Relaxed structures from a DFT study of interstitial H near the interface of Hf0.5Zr0.5O2/SiO2 on Si(001)

They can include metastable forms and reference structures, such as a clean host or a free molecule. Learned potentials proposed many of the starting structures, and made any amorphous part.

A periodic cell (H5Hf17O130Si122Zr16, charge -1), relaxed in r2SCAN:
290
Lattice="10.8885 0 0 0 10.8885 0 1.0861 -0.355 38.0228" pbc="T T T"
O 2.87 2.72 0.163
O 8.333 8.105 0.213
Si 4.046 3.85 0.291
Si 9.477 9.261 0.258
Si 1.605 1.723 0.421
Si 2.021 7.04 0.368
Si 4.124 9.38 0.42
Si 7.218 6.959 0.499
Si 7.526 1.79 0.563
Si 9.2 3.57 0.603
Si 0.26 8.139 1.537
Si 2.844 0.043 1.616
Si 8.501 0.013 1.712
Si 5.692 2.774 1.653
Si 3.042 5.457 1.722
Si 5.651 8.185 1.746
Si 8.327 5.373 1.8
Si 0.116 2.755 1.858
Si 4.291 1.369 2.976
Si 9.805 6.785 2.996
Si 1.548 9.519 2.999
Si 7.054 9.565 3.046
Si 1.578 4.149 3.073
Si 4.359 6.795 3.131
Si 9.8 1.284 3.196
Si 6.946 4.092 3.163
Si 5.648 0.017 4.386
Si 2.947 2.729 4.377
Si 8.367 2.694 4.446
Si 0.232 5.48 4.443
Si 2.93 8.179 4.391
Si 8.423 8.156 4.369
Si 5.663 5.457 4.537
Si 0.275 10.825 4.494
Si 6.999 1.349 5.788
Si 1.626 1.361 5.79
Si 4.269 4.069 5.806
Si 9.753 4.08 5.779
Si 1.587 6.833 5.788
Si 7.078 6.826 5.807
Si 4.305 9.532 5.767
Si 9.753 9.486 5.799
Si 8.38 -0.019 7.121
Si 0.234 2.716 7.138
Si 5.655 2.718 7.143
Si 2.928 5.458 7.142
Si 5.682 8.179 7.143
Si 2.97 0.007 7.163
Si 8.412 5.438 7.167
Si 0.223 8.146 7.168
Si 9.736 1.346 8.482
Si 4.334 1.367 8.531
Si 1.581 4.1 8.503
Si 7.018 4.07 8.503
Si 4.315 6.795 8.498
Si 9.763 6.792 8.545
Si 1.589 9.515 8.502
Si 7.047 9.531 8.517
Si 11.077 -0.036 9.836
Si 2.977 2.771 9.85
Si 5.712 0.013 9.879
Si 8.366 2.693 9.857
Si 5.668 5.432 9.871
Si 11.115 5.427 9.897
Si 2.97 8.167 9.861
Si 8.386 8.156 9.892
Si 1.584 1.362 11.082
Si 9.698 4.067 11.209
Si 1.608 6.807 11.225
Si 7.008 6.792 11.244
Si 4.371 9.522 11.207
Si 7.046 1.349 11.297
Si 4.342 4.093 11.289
Si 9.729 9.518 11.275
Si 2.985 0.069 12.417
Si 11.081 2.638 12.439
Si 8.349 5.428 12.605
Si 2.989 5.508 12.618
Si 5.695 8.167 12.642
Si 11.134 8.155 12.591
Si 8.349 -0.055 12.698
Si 5.703 2.719 12.681
Si 1.55 4.027 13.71
Si 1.693 9.586 13.766
Si 4.301 1.298 13.944
Si 9.809 1.3 13.93
Si 9.753 6.793 13.937
Si 7.03 4.092 14.087
Si 4.275 6.911 14.07
Si 7.02 9.47 14.157
Si 2.643 2.509 15.072
Si 10.961 5.162 15.081
Si 0.577 0.165 15.178
Si 8.762 2.917 15.227
Si 3.309 8.772 15.251
Si 5.125 10.394 15.258
Si 5.862 5.763 15.353
Si 8.265 7.841 15.455
O 1.583 1.382 15.597
O 9.878 4.051 15.676
O 7.093 6.754 15.765
H 0.882 5.793 16.144
O 3.058 3.324 16.41
O 8.277 2.101 16.559
O 11.227 10.251 16.584
H 5.41 -0.056 16.653
O 2.525 8.68 16.712
O 5.102 5.467 16.76
O 8.956 8.13 16.914
O 6.457 3.503 17.636
Si 1.314 9.376 17.571
O 10.052 5.933 17.922
Si 7.848 2.736 18
Si 2.58 3.38 17.963
O 1.061 3.994 18.057
Si 5.335 4.588 18.098
Si 9.813 7.518 18.166
O 11.259 8.239 18.217
O 9.188 3.546 18.472
O 2.622 1.899 18.575
O 3.845 4.175 18.626
Si 10.494 4.527 18.624
O 1.962 10.275 18.741
O 7.388 1.672 19.091
O 6.076 5.333 19.309
H 5.507 7.963 19.288
Si 2.02 0.786 19.572
O 9.023 7.748 19.576
O 11.387 1.271 19.896
O 6.552 10.285 20.119
O 10.725 4.796 20.187
Si 7.457 0.7 20.384
O 9.047 0.354 20.513
O 2.853 0.662 20.933
Si 6.4 5.091 20.869
Hf 5.914 8.616 20.935
Si 10.349 1.075 21.101
O 7.856 4.489 21.182
Si 9.185 8.034 21.175
O 5.271 4.102 21.509
O 6.324 6.584 21.506
O 10.354 9.003 21.542
O 3.361 5.857 21.689
O 7.042 1.394 21.767
O 10.06 2.474 21.939
Zr 9.768 4.531 21.855
O 7.772 8.543 21.869
O 4.221 8.374 22.011
O 9.351 6.647 22.062
O 1.618 7.792 22.119
O 2.833 3.226 22.24
Si 3.897 4.429 22.265
O 10.982 0.319 22.387
Si 3.07 7.271 22.411
O 4.994 -0.155 22.725
Hf 3.228 1.082 22.842
Zr 0.675 9.273 23.13
O 11.339 4.867 23.191
Zr 7.58 6.734 23.322
O 2.514 10.054 23.414
Hf 6.451 0.999 23.613
O 1.591 1.853 23.817
O 4.868 2.217 23.792
O 6.476 5.101 23.843
O 3.816 4.715 23.906
Hf 10.438 1.6 23.995
O 8.876 4.935 23.96
O 8.412 2.068 24.084
O 3.343 7.27 24.079
O 5.898 7.673 24.12
Zr 4.48 9.302 24.114
Hf 1.871 3.849 24.225
O 11.481 7.86 24.685
O 10.604 -0.212 24.804
Zr 10.439 6.053 24.799
O 8.734 7.502 24.835
O 6.321 10.19 24.84
Zr 7.535 3.69 25.044
Hf 5.051 6.009 25.019
O 3.753 0.445 25.198
O 10.977 3.156 25.318
O 1.4 5.528 25.539
O 6.576 1.711 25.666
Zr 4.558 2.315 25.961
O 2.69 3.088 25.995
O 5.62 4.128 25.957
Hf 2.16 7.377 26.023
O 3.711 8.821 26.046
O 6.713 6.321 26.389
O 3.778 6.101 26.569
O 8.625 9.763 26.606
O 9.769 6.022 26.68
Zr 6.815 -0.214 26.768
Hf 8.296 7.612 26.835
Hf 10.524 10.478 26.83
O 1.454 0.826 26.942
O 1.25 9.145 26.922
Zr 3.03 10.501 26.947
O 7.998 3.766 26.979
O 9.934 1.507 27.113
Hf 0.91 2.762 27.193
O 4.766 0.8 27.478
O 6.485 8.826 27.626
Zr 6.476 4.918 27.915
O 1.881 6.909 28.101
O 9.94 7.933 28.14
O 7.327 1.093 28.272
O 4.922 3.485 28.313
O 10.383 3.943 28.288
O 2.227 3.786 28.416
Hf 8.864 2.524 28.454
Zr 3.299 5.514 28.527
O 7.998 6.171 28.627
Hf 9.926 5.88 28.833
O 5.186 6.366 28.929
O 2.774 9.695 28.95
O 10.599 10.357 28.943
Zr 11.696 8.534 29.049
Zr 5.63 1.808 29.281
Hf 5.76 8.314 29.447
O 0.903 1.881 29.462
O 7.26 3.455 29.483
O 5.415 10.452 29.794
O 3.723 1.484 29.979
O 11.073 6.936 30.216
Hf 2.361 2.953 30.285
O 9.242 1.899 30.365
O 2.963 5.081 30.459
O 7.359 8.189 30.46
Hf 3.587 10.343 30.596
Zr 10.874 0.505 30.668
O 9.519 4.688 30.829
O 4.394 8.439 30.97
O 0.91 9.372 30.983
O 5.818 2.524 31.344
Zr 7.898 3.253 31.479
O 1.969 0.863 31.71
O 1.038 3.71 31.71
Si 10.562 4.516 32.038
Si 7.698 8.422 32.018
O 3.467 3.348 32.195
O 7.08 4.968 32.172
Hf 11.155 7.867 32.211
O 2.383 7.218 32.346
O 9.163 7.875 32.293
O 9.872 0.124 32.401
O 7.452 9.974 32.381
Zr 2.5 5.182 32.538
Si 4.819 2.6 32.623
O 7.78 1.721 32.744
O 11.205 5.822 32.727
O 3.227 9.839 32.79
O 6.501 7.62 32.87
Si 8.389 0.259 33.016
O 4.279 1.119 33.04
Hf 4.06 7.955 33.021
Si 2.765 0.477 33.09
O 4.735 5.956 33.055
O 9.775 3.59 33.158
Si 6.38 5.965 33.194
O 5.435 3.336 33.95
O 11.203 8.716 34.018
O 1.94 0.771 34.418
O 2.433 5.211 34.514
O 8.23 0.062 34.641
O 7.191 5.849 34.61
Si 9.99 3.437 34.808
O 3.417 7.635 34.902
O 11.513 2.88 35.169
O 9.268 7.466 35.346
O 8.8 2.505 35.352
O 3.485 2.554 35.446
O 9.642 4.907 35.38
Si 10.766 8.141 35.445
Si 1.961 1.954 35.532
Si 5.111 2.814 35.47
Si 2.452 6.472 35.523
Si 7.808 1.248 35.647
O 6.198 1.59 35.635
Si 8.495 6.059 35.562
O 11.834 6.992 35.844
O 5.441 3.822 36.716
O 10.81 9.231 36.688
O 1.871 1.267 37.005
O 2.89 5.896 36.988
O 8.162 0.782 37.149
O 7.88 5.991 37.07
H 5.862 9.598 37.236
H 10.781 3.646 37.304
O 4.128 7.89 37.97

A periodic cell (H5Hf17O130Si122Zr16, charge -1), relaxed in r2SCAN:
290
Lattice="10.8885 0 0 0 10.8885 0 1.0861 -0.355 38.0228" pbc="T T T"
O 2.877 2.727 0.15
O 8.344 8.111 0.205
Si 9.481 9.274 0.25
Si 4.05 3.86 0.28
Si 1.609 1.733 0.413
Si 2.029 7.054 0.365
Si 4.136 9.39 0.416
Si 7.223 6.971 0.495
Si 7.53 1.802 0.559
Si 9.21 3.58 0.598
Si 0.27 8.156 1.531
Si 2.855 0.054 1.608
Si 5.7 2.79 1.648
Si 8.51 0.025 1.706
Si 3.052 5.468 1.715
Si 5.663 8.198 1.747
Si 8.338 5.385 1.794
Si 0.128 2.768 1.855
Si 4.304 1.379 2.97
Si 9.819 6.796 2.99
Si 1.563 9.53 2.995
Si 7.069 9.575 3.046
Si 1.593 4.159 3.07
Si 4.372 6.802 3.127
Si 9.813 1.293 3.192
Si 6.959 4.103 3.158
Si 5.664 0.029 4.383
Si 2.965 2.739 4.375
Si 8.383 2.705 4.442
Si 0.249 5.493 4.439
Si 2.946 8.189 4.386
Si 8.442 8.167 4.367
Si 5.68 5.467 4.534
Si 0.292 10.837 4.491
Si 1.646 1.37 5.788
Si 7.019 1.359 5.786
Si 4.291 4.077 5.804
Si 9.772 4.09 5.776
Si 1.606 6.843 5.785
Si 7.098 6.834 5.805
Si 4.324 9.541 5.764
Si 9.775 9.495 5.797
Si 8.403 -0.008 7.118
Si 0.256 2.727 7.133
Si 5.679 2.728 7.144
Si 2.951 5.468 7.138
Si 5.704 8.189 7.14
Si 2.993 0.016 7.163
Si 8.434 5.448 7.167
Si 0.248 8.158 7.17
Si 4.36 1.375 8.531
Si 9.763 1.355 8.479
Si 1.606 4.109 8.499
Si 7.045 4.078 8.507
Si 4.341 6.802 8.495
Si 9.789 6.803 8.545
Si 1.617 9.524 8.508
Si 7.073 9.54 8.512
Si 11.104 -0.023 9.838
Si 3.003 2.78 9.846
Si 5.743 0.02 9.878
Si 8.399 2.701 9.86
Si 5.695 5.442 9.872
Si 11.144 5.437 9.895
Si 3.003 8.172 9.864
Si 8.414 8.17 9.891
Si 1.614 1.375 11.085
Si 9.736 4.074 11.211
Si 1.639 6.812 11.227
Si 7.041 6.803 11.242
Si 4.41 9.524 11.209
Si 7.082 1.352 11.299
Si 4.367 4.099 11.287
Si 9.757 9.532 11.278
Si 3.02 0.072 12.408
Si 11.124 2.656 12.453
Si 8.387 5.44 12.598
Si 3.017 5.509 12.625
Si 11.165 8.166 12.585
Si 8.387 -0.043 12.715
Si 5.734 2.723 12.671
Si 5.743 8.177 12.653
Si 1.593 4.032 13.746
Si 1.725 9.596 13.758
Si 4.34 1.292 13.93
Si 9.849 1.322 13.942
Si 9.8 6.793 13.931
Si 7.065 4.098 14.067
Si 4.314 6.912 14.066
Si 7.077 9.467 14.186
Si 2.704 2.501 15.085
Si 11.004 5.182 15.108
Si 0.619 0.177 15.179
Si 8.797 2.951 15.226
Si 3.339 8.768 15.237
Si 5.909 5.761 15.341
Si 5.16 10.391 15.253
Si 8.338 7.815 15.485
O 1.639 1.376 15.609
O 9.883 4.102 15.681
O 7.133 6.755 15.763
H 0.901 5.855 16.16
O 3.179 3.283 16.417
O 8.303 2.145 16.556
O 11.264 10.245 16.576
H 5.42 -0.048 16.65
O 2.553 8.656 16.699
O 5.169 5.449 16.754
O 9.037 8.016 16.957
Si 1.361 9.384 17.564
O 6.565 3.555 17.774
O 1.116 3.996 17.939
Si 7.945 2.727 18.034
Si 2.627 3.398 17.952
Si 5.389 4.616 18.122
O 10.284 5.922 18.08
Si 9.907 7.484 18.244
O 11.309 8.293 18.279
O 9.307 3.461 18.547
O 2.691 1.931 18.606
O 3.896 4.202 18.625
O 2.069 10.294 18.69
Si 10.62 4.477 18.813
O 7.441 1.564 19.017
O 6.067 5.468 19.318
Si 2.078 0.789 19.549
O 9.072 7.783 19.625
O 11.429 1.213 19.866
H 9.351 5.337 20.02
O 6.621 10.114 19.996
Si 7.505 0.575 20.288
O 11.259 4.258 20.287
O 9.096 0.263 20.46
O 2.922 0.626 20.911
Si 6.314 5.191 20.891
Si 10.368 1.049 21.053
Si 9.219 8.019 21.23
Hf 5.955 8.827 21.326
O 5.181 4.151 21.439
O 7.698 4.653 21.496
O 6.203 6.698 21.505
Zr 9.807 4.542 21.622
O 10.338 9.049 21.589
O 7.042 1.239 21.676
O 3.21 5.797 21.7
O 9.955 2.413 21.891
O 4.086 8.289 21.93
O 7.827 8.529 21.991
O 9.43 6.65 22.135
O 2.777 3.175 22.221
Si 3.816 4.393 22.232
O 1.498 7.725 22.171
O 11.065 0.343 22.346
Si 2.966 7.22 22.408
O 5.402 10.284 22.606
Hf 3.089 1.081 22.829
O 11.294 4.866 23.148
Zr 11.541 9.28 23.149
Zr 7.562 6.535 23.246
O 2.555 10 23.323
Hf 6.537 0.884 23.567
O 4.85 1.971 23.603
O 1.556 1.851 23.813
Hf 10.384 1.61 23.924
O 3.795 4.627 23.892
O 6.398 4.996 23.89
O 8.359 1.967 24.046
O 8.83 4.866 24.005
O 3.283 7.226 24.082
O 5.841 7.601 24.051
Zr 4.417 9.199 24.15
Hf 1.792 3.873 24.204
Zr 10.378 6.058 24.713
O 11.421 7.884 24.711
O 10.572 -0.197 24.764
O 8.632 7.435 24.774
O 6.206 10.168 24.924
Hf 5.002 5.964 25.028
O 3.673 0.368 25.117
Zr 7.499 3.635 25.055
O 10.93 3.115 25.287
O 1.332 5.512 25.502
O 6.525 1.697 25.586
Zr 4.493 2.255 25.778
O 2.652 3.062 25.962
O 5.549 4.058 26.013
Hf 2.092 7.345 26.045
O 3.667 8.784 26.073
O 6.638 6.316 26.385
O 8.592 9.762 26.548
O 9.739 6.038 26.632
O 3.71 6.067 26.559
Zr 6.8 -0.224 26.793
Hf 8.261 7.589 26.775
Hf 10.49 10.474 26.803
O 1.416 0.817 26.915
O 1.224 9.155 26.914
Zr 2.989 10.501 26.946
O 7.952 3.767 26.98
O 9.889 1.496 27.113
Hf 0.876 2.757 27.174
O 4.662 0.923 27.412
O 6.474 8.831 27.62
Zr 6.445 4.942 27.941
O 1.821 6.891 28.094
O 9.911 7.951 28.09
O 7.247 1.152 28.246
O 10.348 3.95 28.254
O 2.182 3.791 28.39
Hf 8.837 2.534 28.451
O 4.843 3.677 28.526
Zr 3.299 5.501 28.541
O 7.981 6.187 28.601
Hf 9.912 5.897 28.784
O 5.155 6.43 28.92
O 2.73 9.713 28.941
O 10.562 10.364 28.92
Zr 11.654 8.541 29.033
Zr 5.564 1.892 29.261
O 0.868 1.888 29.441
Hf 5.743 8.348 29.446
O 7.245 3.479 29.481
O 5.364 10.479 29.72
O 3.685 1.506 29.972
O 11.01 6.957 30.198
Hf 2.318 2.976 30.265
O 9.205 1.89 30.353
O 2.859 5.118 30.452
O 7.345 8.216 30.458
Hf 3.558 10.363 30.582
Zr 10.842 0.507 30.653
O 9.503 4.676 30.816
O 4.383 8.48 30.973
O 11.761 9.38 30.968
O 5.806 2.513 31.335
Zr 7.879 3.261 31.478
O 1.933 0.87 31.694
O 1.014 3.692 31.725
Si 10.541 4.514 32.028
Si 7.674 8.436 32.02
O 3.465 3.381 32.154
O 7.051 4.974 32.167
Hf 11.126 7.875 32.2
O 2.36 7.231 32.338
O 9.136 7.886 32.302
O 9.848 0.127 32.389
O 7.424 9.987 32.387
Zr 2.476 5.192 32.54
Si 4.796 2.611 32.605
O 7.766 1.734 32.748
O 11.186 5.827 32.703
O 3.191 9.852 32.783
O 6.475 7.629 32.863
Si 8.371 0.269 33.015
O 4.239 1.136 33.018
Hf 4.032 7.971 33.019
Si 2.728 0.488 33.077
O 4.71 5.97 33.052
O 9.748 3.604 33.158
Si 6.356 5.976 33.189
O 5.413 3.339 33.935
O 11.187 8.72 34.008
O 1.912 0.788 34.409
O 2.406 5.227 34.515
O 8.223 0.073 34.641
O 7.173 5.863 34.604
Si 9.971 3.452 34.807
O 3.393 7.651 34.899
O 11.495 2.895 35.167
O 9.25 7.482 35.34
O 8.783 2.521 35.354
O 3.47 2.565 35.434
O 9.626 4.923 35.376
Si 10.749 8.154 35.44
Si 1.944 1.967 35.527
Si 5.097 2.821 35.459
Si 2.432 6.488 35.525
Si 7.795 1.26 35.647
O 6.184 1.597 35.625
Si 8.478 6.074 35.558
O 11.814 7.005 35.847
O 5.435 3.833 36.701
O 10.801 9.249 36.679
O 1.867 1.279 37
O 2.882 5.914 36.986
O 8.151 0.795 37.149
O 7.868 6.008 37.068
H 5.877 9.605 37.231
H 10.791 3.657 37.3
O 4.145 7.896 37.964

A periodic cell (H5Hf17O130Si122Zr16, charge -1), relaxed in r2SCAN:
290
Lattice="10.8885 0 0 0 10.8885 0 1.0861 -0.355 38.0228" pbc="T T T"
O 2.848 2.748 0.166
O 8.308 8.135 0.211
Si 4.03 3.87 0.293
Si 9.46 9.284 0.257
Si 1.587 1.746 0.425
Si 2.002 7.061 0.378
Si 4.098 9.407 0.426
Si 7.198 6.984 0.497
Si 7.507 1.813 0.572
Si 9.177 3.595 0.609
Si 0.236 8.16 1.542
Si 2.82 0.069 1.624
Si 8.482 0.035 1.716
Si 5.67 2.795 1.659
Si 3.024 5.479 1.727
Si 5.627 8.209 1.745
Si 8.302 5.4 1.804
Si 0.094 2.779 1.86
Si 4.263 1.396 2.984
Si 9.776 6.812 3.003
Si 1.519 9.546 3.003
Si 7.026 9.59 3.048
Si 1.552 4.175 3.075
Si 4.333 6.823 3.135
Si 9.773 1.312 3.201
Si 6.917 4.12 3.166
Si 5.619 0.042 4.39
Si 8.336 2.722 4.449
Si 2.916 2.755 4.383
Si 0.203 5.505 4.447
Si 2.9 8.206 4.394
Si 8.392 8.183 4.375
Si 0.244 -0.037 4.5
Si 5.633 5.484 4.541
Si 1.592 1.389 5.796
Si 6.965 1.38 5.792
Si 4.235 4.1 5.81
Si 9.719 4.109 5.784
Si 1.553 6.862 5.791
Si 7.043 6.855 5.813
Si 9.719 9.516 5.804
Si 4.271 9.56 5.771
Si 8.344 0.014 7.125
Si 5.617 2.748 7.148
Si 11.085 2.743 7.142
Si 2.891 5.488 7.146
Si 5.644 8.208 7.148
Si 2.934 0.035 7.169
Si 8.375 5.466 7.173
Si 11.076 8.175 7.173
Si 4.291 1.4 8.535
Si 9.696 1.378 8.49
Si 1.539 4.133 8.506
Si 6.978 4.1 8.509
Si 4.274 6.826 8.504
Si 9.723 6.825 8.549
Si 1.549 9.546 8.509
Si 7.007 9.566 8.517
Si 11.033 -0.007 9.844
Si 5.671 0.048 9.88
Si 8.324 2.724 9.868
Si 2.928 2.801 9.854
Si 5.627 5.463 9.876
Si 11.069 5.456 9.901
Si 2.926 8.196 9.869
Si 8.345 8.194 9.893
Si 1.529 1.398 11.093
Si 9.65 4.102 11.22
Si 1.555 6.837 11.23
Si 6.967 6.834 11.24
Si 4.328 9.559 11.205
Si 7.002 1.377 11.307
Si 4.293 4.122 11.287
Si 9.68 9.553 11.288
Si 2.937 0.101 12.415
Si 11.019 2.665 12.459
Si 2.934 5.532 12.615
Si 8.303 5.478 12.608
Si 5.656 8.21 12.637
Si 11.079 8.184 12.601
Si 8.302 -0.023 12.721
Si 5.654 2.752 12.678
Si 1.498 4.053 13.717
Si 1.634 9.625 13.762
Si 4.254 1.325 13.94
Si 9.737 1.345 13.972
Si 9.703 6.829 13.967
Si 4.222 6.954 14.039
Si 6.969 4.148 14.07
Si 6.976 9.493 14.18
Si 2.595 2.527 15.069
Si 10.915 5.189 15.094
Si 0.52 0.193 15.188
Si 8.672 2.987 15.246
Si 3.252 8.798 15.233
Si 5.785 5.805 15.335
Si 5.069 10.421 15.257
Si 8.209 7.856 15.508
O 1.538 1.399 15.605
O 9.82 4.091 15.691
O 7.021 6.777 15.791
H 0.847 5.815 16.152
O 3.019 3.34 16.4
O 8.098 2.239 16.568
O 11.181 10.259 16.588
H 5.339 -0.03 16.655
O 4.957 5.52 16.701
O 2.477 8.676 16.7
O 8.875 8.12 16.991
Si 1.27 9.375 17.563
O 6.341 3.657 17.731
Si 2.532 3.388 17.948
O 10.006 5.916 17.911
O 0.986 3.936 18.028
Si 7.704 2.822 18.054
Si 5.2 4.764 18.118
Si 9.781 7.494 18.208
O 11.219 8.236 18.217
O 9.129 3.519 18.504
O 2.65 1.902 18.553
O 3.723 4.262 18.624
Si 10.437 4.499 18.603
O 1.947 10.271 18.722
O 7.287 1.572 18.973
O 5.765 5.722 19.276
Si 2.066 0.781 19.549
O 9.063 7.66 19.672
O 0.574 1.303 19.928
H 7.094 3.958 19.887
O 6.688 10.087 19.992
O 10.697 4.8 20.157
Si 7.483 0.606 20.251
O 9.098 0.382 20.385
Si 6.497 5.081 20.683
O 2.95 0.621 20.883
Si 10.366 1.083 21.072
Si 9.328 8.023 21.249
Hf 6.064 8.742 21.295
O 6.378 6.676 21.394
O 10.483 9.061 21.433
O 5.359 4.192 21.519
O 7.063 1.256 21.661
O 7.91 4.918 21.667
O 3.286 5.756 21.733
O 10.056 2.477 21.911
Zr 9.879 4.537 21.889
O 4.184 8.255 21.953
O 7.948 8.556 22.022
O 2.919 3.168 22.226
O 9.617 6.722 22.233
O 1.594 7.706 22.159
Si 3.972 4.386 22.257
O 10.98 0.32 22.372
Si 3.056 7.188 22.416
O 5.499 10.24 22.594
Hf 3.184 1.074 22.804
Zr 0.726 9.253 23.101
O 11.422 4.859 23.184
Zr 7.627 6.505 23.174
O 2.604 10.001 23.283
Hf 6.621 0.845 23.552
O 4.944 1.939 23.606
O 1.627 1.84 23.754
O 3.913 4.596 23.93
Hf 10.471 1.561 23.995
O 8.453 1.92 24.036
O 8.983 4.795 24.027
O 6.531 4.979 23.965
O 5.914 7.565 24.015
O 3.358 7.203 24.091
Zr 4.499 9.171 24.115
Hf 1.915 3.848 24.242
O 11.515 7.881 24.696
Zr 10.451 6.079 24.756
O 8.693 7.383 24.805
O 10.689 10.65 24.799
O 6.259 10.146 24.933
O 3.722 0.359 25.102
Zr 7.594 3.596 25.085
Hf 5.106 5.952 25.054
O 11.046 3.083 25.31
O 1.415 5.501 25.523
O 6.621 1.676 25.579
Zr 4.587 2.229 25.763
O 2.742 3.027 25.975
Hf 2.183 7.335 26.048
O 5.638 4.027 26.056
O 3.749 8.774 26.058
O 6.69 6.322 26.434
O 8.661 9.742 26.549
O 3.794 6.053 26.573
O 9.825 6.028 26.662
Zr 6.872 -0.238 26.795
Hf 8.327 7.573 26.788
Hf 10.562 10.439 26.834
O 1.485 0.795 26.94
O 1.304 9.134 26.924
Zr 3.066 10.487 26.931
O 8.039 3.76 27.002
O 9.951 1.472 27.111
Hf 0.954 2.732 27.205
O 4.741 0.907 27.403
O 6.535 8.833 27.638
Zr 6.516 4.928 27.97
O 1.905 6.883 28.106
O 9.989 7.95 28.101
O 7.311 1.139 28.255
O 10.42 3.931 28.273
O 2.259 3.776 28.398
Hf 8.91 2.511 28.466
O 4.911 3.679 28.57
Zr 3.376 5.491 28.555
O 8.059 6.17 28.623
Hf 9.986 5.883 28.802
O 5.223 6.424 28.947
O 2.81 9.7 28.941
O 10.637 10.353 28.941
Zr 0.849 8.524 29.045
Zr 5.626 1.877 29.275
O 0.926 1.881 29.45
O 7.316 3.456 29.493
Hf 5.792 8.35 29.458
O 5.422 10.485 29.744
O 3.739 1.501 29.974
O 11.081 6.948 30.212
Hf 2.375 2.973 30.277
O 9.272 1.876 30.371
O 2.898 5.117 30.461
O 7.397 8.214 30.462
Hf 3.608 10.361 30.59
Zr 10.905 0.498 30.672
O 9.562 4.67 30.823
O 4.435 8.481 30.99
O 0.949 9.372 30.981
O 5.862 2.501 31.349
Zr 7.938 3.252 31.489
O 1.99 0.868 31.702
O 1.066 3.683 31.742
Si 10.594 4.51 32.04
Si 7.726 8.425 32.025
O 3.52 3.379 32.154
O 7.091 4.963 32.165
Hf 11.179 7.872 32.21
O 9.187 7.871 32.301
O 9.902 0.111 32.403
O 2.408 7.23 32.352
O 7.478 9.974 32.401
Zr 2.528 5.19 32.549
Si 4.847 2.609 32.615
O 11.238 5.824 32.715
O 7.823 1.723 32.756
O 3.241 9.852 32.802
O 6.523 7.618 32.863
Si 8.423 0.257 33.027
O 4.286 1.139 33.037
Hf 4.078 7.971 33.032
Si 2.777 0.488 33.09
O 4.749 5.966 33.052
O 9.785 3.607 33.165
Si 6.395 5.966 33.186
O 5.447 3.347 33.948
O 11.216 8.724 34.017
O 1.942 0.79 34.41
O 2.444 5.224 34.525
O 7.203 5.85 34.603
O 8.26 0.071 34.654
Si 9.997 3.453 34.816
O 3.432 7.644 34.911
O 11.52 2.898 35.173
O 9.274 7.479 35.343
O 8.807 2.522 35.358
O 3.493 2.561 35.441
O 9.651 4.924 35.386
Si 10.77 8.155 35.444
Si 1.966 1.967 35.531
Si 5.118 2.823 35.467
Si 2.459 6.487 35.531
Si 7.818 1.262 35.649
O 6.207 1.599 35.625
Si 8.501 6.073 35.562
O 11.841 7.01 35.846
O 5.441 3.829 36.717
O 10.806 9.247 36.688
O 1.867 1.281 37.002
O 2.887 5.911 36.999
O 7.874 6.011 37.065
O 8.156 0.802 37.156
H 5.832 9.627 37.239
H 10.757 3.667 37.308
O 4.099 7.919 37.979
